First-principles data

Within rev-vdW-DF2, Ga2NP [R-3m, no. 166] is found to have a calculated energy band gap of 0.00 eV.
Within MACE-MPA-0 (machine-learned potential), Cu2HfSc [P4/mmm, no. 123] (uniaxial strain ∥ [100]: +1%) is found to have a volume of 17.2 Å³ per atom.
IrPdSi2 [Pmm2, no. 25] was studied in PBE, where its near-Fermi-level density of states (DOS, window half-width ≈ 0.4 eV) equals 0.293 states/eV per atom.
Within r2SCAN, O6PbSrZr2 [Pmm2, no. 25] is found to have a ΔHf of -3.13 eV atom⁻¹.